- HfZrCu (space group P4/mmm): PET-OMat-S (machine-learned potential) lowest zone-center optical phonon frequency (negative if imaginary) 62.14 cm-1
- GeTe2 (space group Fdd2), -1.5% biaxial strain in the (001) plane: PET-OMat-S+D3(BJ) (machine-learned potential) lowest zone-center optical phonon frequency (negative if imaginary) 15.72 cm-1
- ZrMg2Ga (space group I4/mmm): DFT (PBEsol) lowest zone-center optical phonon frequency (negative if imaginary) 107.4 cm-1
- AgAlS2 (space group Pna21), pressurized to 6 GPa: r2SCAN+D4 lowest zone-center optical phonon frequency (negative if imaginary) 28.55 cm-1, mean electronic dielectric constant ε_∞ 5.463, long-wavelength refractive index n_∞ averaged over polarisation directions 2.337; vs lab value: AgAlS2 (chalcopyrite, I-42d) at ambient pressure: refractive index = 2.3
- ordered In0.5Al0.5P0.5Sb0.5 (space group Pmm2): PET-OMAD-S (machine-learned potential) lowest zone-center optical phonon frequency (negative if imaginary) 31.37 cm-1
- ordered Mg0.25Zn0.75S0.5Se0.5 (space group Amm2): DFT (PBEsol) lowest zone-center optical phonon frequency (negative if imaginary) 55.67 cm-1, mean electronic dielectric constant ε_∞ 6.135, long-wavelength refractive index n_∞ averaged over polarisation directions 2.477
- BiSI (space group P21/m), lattice parameters set to BiSBr values: rVV10 lowest zone-center optical phonon frequency (negative if imaginary) 45.81 cm-1
- ordered AlP0.5Sb0.5 (space group R3m): DFT (PBEsol) lowest zone-center optical phonon frequency (negative if imaginary) 40.71 cm-1, average lattice thermal conductivity at 300 K 18.03 W/(m K), κ_lat ⊥ c at 300 K 21.82 W/(m K), average κ_L at 300 K (isotopically pure) 18.18 W/(m K)
- KAgHfF6 (space group P312): DFT (PBEsol) lowest zone-center optical phonon frequency (negative if imaginary) 22.55 cm-1, mean electronic dielectric constant ε_∞ 2.136, long-wavelength refractive index n_∞ averaged over polarisation directions 1.461, optical anisotropy Δn (n_e − n_o) -0.081
- MgZrRu4 (space group F-43m), +3% biaxial strain in the (001) plane: r2SCAN meta-GGA lowest zone-center optical phonon frequency (negative if imaginary) 59.18 cm-1
- LaSc3S4 (space group Pm-3m), ε_biax = +1.5% in the (001) plane, all other strains zero: DFT (PBEsol) lowest zone-center optical phonon frequency (negative if imaginary) 88.49 cm-1
- Rh2MgIn (space group P4/mmm): HSE03 lowest zone-center optical phonon frequency (negative if imaginary) 137.3 cm-1
- Au2CdSiTe4 (space group I-42m): r2SCAN meta-GGA lowest zone-center optical phonon frequency (negative if imaginary) 10.97 cm-1
- ZnPbF6 (space group R-3), under uniaxial strain of +1% in the [1-100] direction: PBE0+SOC lowest zone-center optical phonon frequency (negative if imaginary) 86.36 cm-1
- Be3Cu5S6Se2 (space group P3m1): DFT (PBEsol) lowest zone-center optical phonon frequency (negative if imaginary) 31.17 cm-1
- Ti4Ga3 (space group P6/mmm): HSE06 hybrid DFT lowest zone-center optical phonon frequency (negative if imaginary) 128.2 cm-1